At the PBEsol ΔSCF on r2SCAN+rVV10 geometries level, a C atom (bonded to 3 H and B; C-B 1.61 Å) of intact adsorbed BMe3 on bare α-Al2O3(0001) (coverage 0.73 per nm²) (remark: its lab check passed, but had no case like this) shows a C 1s binding energy (referenced to the vacuum level of the adsorbate-free surface, calibrated to one measured line) of 289.23 eV.